Calculated properties

monoclinic NaSn(CO3)(PO4) (P21/m)
functional: r2SCAN shifted to the HSE06 gap
refractive index in the long-wavelength limit: 1.58
optical dielectric constant: 2.48
RI at 589 nm: 1.59
long-wavelength birefringence: 0.106
optical birefringence at 589 nm: 0.110
Abbe number: 62

orthorhombic Mg6PtCu5 (Cmmm)
functional: DFT (r2SCAN)
elastic stiffness C11: 161 GPa
elastic stiffness C12: 19.3 GPa
elastic stiffness C13: 72.9 GPa
elastic stiffness C22: 159 GPa
elastic stiffness C23: 72.9 GPa
elastic stiffness C33: 108 GPa

ZrVFe (Amm2)
functional: DFT (r2SCAN)
net magnetic moment μ: 0.24 μB per atom

2H-VSe2
functional: hybrid DFT (HSE06)
theoretical direct band gap: 0.89 eV

TlBiHgF6 (P-31c)
functional: DFT (r2SCAN)
average volume per atom: 20.4 A^3/atom

orthorhombic Pd3Se2 (Cmcm)
functional: hybrid DFT (HSE06)
theoretical VBM–CBM gap: 0.00 eV

monoclinic CaNp(PO4)2 (C2)
functional: DFT (r2SCAN)
formation energy per atom: -3.01 eV/atom

TiMoZn6 (P4/mmm)
functional: DFT (r2SCAN)
modulus of elasticity in shear: 74.7 GPa
elastic modulus: 189 GPa
Poisson's ratio: 0.26
calculated density: 7.82 g/cc
bulk modulus B: 133 GPa
universal anisotropy index A^U: 0.54

hexagonal VAt3 (P63/mcm)
functional: r2SCAN+rVV10
magnitude of ms(V) with SOC: 2.28 Bohr magnetons
total spin magnetization with SOC: 2.29 μB per formula unit

orthorhombic K4SrP2S8 (Ibam)
functional: r2SCAN+rVV10 shifted to the HSE06 gap
refractive index na at 589 nm: 2.06
index of refraction along b at a wavelength of 589 nm: 2.11
refractive index nc at 589 nm: 2.06

triclinic C10H16N2S4 (P-1)
functional: r2SCAN+rVV10
average volume per atom: 10.0 A^3/atom

La2Ir5Si4 (Fmmm)
functional: DFT (r2SCAN)
intraband plasma frequency: 4.07 eV
r.m.s. Fermi speed: 5.18 ×10⁵ m/s
resistivity–mean free path product (ρλ): 17.5 ×10⁻¹⁶ Ω m²
ωp,min: 2.56 eV
ωp,max: 6.01 eV
electrical resistivity times electron mean free path (ρ·λ) for transport along the best axis: 9.29 ×10⁻¹⁶ Ω m²

orthorhombic La6Au5Ga (Immm)
functional: DFT (r2SCAN)
formation energy per atom: -0.80 eV/atom

Cs4Cd2PbSn (Amm2)
functional: hybrid DFT (HSE06)
theoretical VBM–CBM gap: 0.62 eV

cubic ZrCuAgZn (F-43m)
functional: DFT (r2SCAN)
ε2 at 0.5 eV excluding the intraband (Drude) term: 28
ε2 at 0.75 eV excluding the intraband (Drude) term: 36
ε2 at 1 eV excluding the intraband (Drude) term: 31
ε2 at 1.25 eV excluding the intraband (Drude) term: 24
ε2 at 1.5 eV excluding the intraband (Drude) term: 20
ε2 at 2 eV excluding the intraband (Drude) term: 12

monoclinic C12H17ClFNO (P21)
functional: r2SCAN+rVV10
elastic stiffness C44: 7.5 GPa
elastic stiffness C55: 7.9 GPa
elastic stiffness C66: 3.7 GPa
elastic stiffness C15: -3.9 GPa
elastic stiffness C25: -1.0 GPa
elastic stiffness C35: -1.3 GPa

LaScZn17 (R3m)
functional: DFT (r2SCAN)
mean La Bader volume: 21.6 Å3
mean Sc Bader volume: 13.3 Å3
mean Zn Bader volume: 15.4 Å3

orthorhombic Y2Ir2Zn (Immm)
functional: DFT (r2SCAN)
elastic stiffness C11: 186 GPa
elastic stiffness C12: 118 GPa
elastic stiffness C13: 89.1 GPa
elastic stiffness C22: 227 GPa
elastic stiffness C23: 68.5 GPa
elastic stiffness C33: 199 GPa

monoclinic Ca2ZrVO6 (P21/c)
functional: r2SCAN+U
mean Ca Bader volume: 11.5 Å3
mean Zr Bader volume: 9.8 Å3
mean V Bader volume: 6.8 Å3
mean O Bader volume: 13.1 Å3

cubic Ca4P6N12S (I-43m)
functional: DFT (r2SCAN)
electron band mass: 0.55 m0

monoclinic Tl3LaY2Te6 (C2/m)
functional: r2SCAN+rVV10
density-of-states mass of conduction electrons: 2.4 m0
300 K effective density of conduction-band states NC: 9.2e+19 cm^-3
energy separation to the next conduction band: 0.03 eV
effective mass (holes): 0.25 m0
DOS effective mass m*_DOS (holes): 0.24 m0
VB effective density of states at 300 K: 3e+18 cm^-3

Sc4Pd3Pt2 (C2/m)
functional: DFT (r2SCAN)
DOS(EF): 0.51 per eV per atom

NaMgNiIO6 (P312)
functional: DFT (r2SCAN)
electron band mass: 0.58 m0

monoclinic C5H5NCl2 (P21/m)
functional: r2SCAN + spin-orbit coupling
SOC-induced valence-band spin splitting: 0.00 meV
valence-band spin-splitting coefficient α: 0.00 eV Å
conduction-band spin splitting Δc: 0.00 meV
SOC-induced spin-splitting parameter α (conduction band): 0.00 eV Å